Computed values

ZrCl4 adsorbate on a clean IrO2(110) substrate, molecular adsorbate, areal density 0.83 nm⁻² by rev-vdW-DF2 (remark: partly dissociated, with a bond stretched by over 18%; the thin slab distorts; at best metastable, as a reacted form is lower in r2SCAN+rVV10) → shortest Zr_ads–O_surf bond distance 2.12 Å